Calculated properties

Ga2NAs (space group R3m), (11-20) surface, 3.6 Å film by DFT (PBEsol) => EA 3.45 eV
alpha-divanadium pentoxide(010) slab, 5.8 Å film by PW91 => EA 4.84 eV [lab value: V2O5 (Pmmn): electron affinity 6.46 eV]
Cd2ZnTe3 (space group P3m1), (11-20) surface, 6.9 Å film by rev-vdW-DF2 => EA 4.05 eV
h-gallium monotelluride, sheet, 2 layers by DFT-LDA => EA 4.31 eV
α-anhydrous cadmium sulfate(100) slab (space group Pmn21, No. 31), 16.4 Å film by r²SCAN+D4 => EA 4.58 eV
Zn2MgTe3(100) slab (space group Imm2, No. 44), 10.9 Å film by r2SCAN meta-GGA => EA 3.19 eV
GeCrTe3, vanadium-for-Cr substitution in a sheet, 25% V by r2SCAN meta-GGA => EA 4.96 eV
Sn2Pb3S2Se3(11-20) slab (space group R-3m, No. 166), 6.4 Å film by DFT (PBE) => EA 3.96 eV
Zn2CdO3(010) slab (space group Imm2, No. 44), 15.3 Å film by DFT (PBE) => EA 5.45 eV
pyrite-type tin(IV) oxide(001) slab, 7.8 Å film by DFT (PBE) => EA 6.55 eV [lab value: SnO2 (P42/mnm): electron affinity 4.3 eV]
SnZrS4 (space group P2/m, No. 10), sheet, 4 layers by PBE+D3(BJ) => EA 6.39 eV
Zn4SSe2Te(11-20) slab (space group P3m1, No. 156), 8.2 Å film by r²SCAN+rVV10 => EA 3.54 eV
zirconium(IV) oxide(101) slab (space group P42/nmc, No. 137), 5.9 Å film by DFT (PBE) => EA 2.94 eV [lab value: ZrO2 (phase not stated): electron affinity 2.07 eV]
AlInSc3N5(010) slab (space group Imm2, No. 44), 4.5 Å film by HSE06 hybrid DFT => EA 2.18 eV
alpha-TiCl3 (space group R-3), sheet, 2 layers by r²SCAN+D3(BJ) => EA 5.06 eV
greenockite (cadmium monosulfide), (11-20) surface plane, 4.2 Å film by DFT (PBE) => EA 3.83 eV [lab value: CdS (P63mc): electron affinity 4.5 eV]
PtZrSn2S4Se4, V_{Sn}^× defect in a sheet, 36-atom cell by DFT (PBEsol) => EA 5.19 eV
ZnPbS2(010) slab (space group Cm, No. 8), 3.8 Å film by DFT (PBEsol) (remark: doubtful: the cells may differ in a second way, such as a distortion that only some of them made, so their differences needn't come from the stated change) => EA 3.03 eV
ordered Na0.5Li0.5Cl(110) slab (space group P4/mmm, No. 123), 8.1 Å film by r2SCAN meta-GGA => EA 0.88 eV
B4C2SeS, sheet by HSE06@PBE (remark: doubtful) => EA 2.79 eV
theta-aluminum(III) oxide(100) slab (space group C2/m, No. 12), 5.8 Å film by optB88-vdW (remark: doubtful) => EA 5.99 eV [lab value: Al2O3 (phase not stated): electron affinity 1.92 eV]
rock-salt lead monoselenide(001) slab, 12.4 Å film by WC => EA 3.67 eV [lab value: PbSe (Fm-3m): electron affinity 4.2 eV]
Tl4V2O7 (space group P-3m1), (10-10) surface, 5.3 Å film by DFT (PBE) => EA 3.20 eV
zinc metaphosphate(001) slab (space group C2/c, No. 15), 4.7 Å film by PW91 => EA 5.22 eV